Computed values

At the DFT (r2SCAN) level, YTa2Pd9 (P4/mmm) shows a n(Y 4d) per atom summed over filled states of 2.0, a centre of gravity of the occupied Y 4d states with respect to the Fermi energy of -3.87 eV, a n(Ta 5d) per atom summed over filled states of 3.7, a centre of gravity of the occupied Ta 5d states with respect to the Fermi energy of -3.95 eV, a n(Pd 4d) per atom summed over filled states of 9.2 and a centre of gravity of the occupied Pd 4d states with respect to the Fermi energy of -4.14 eV.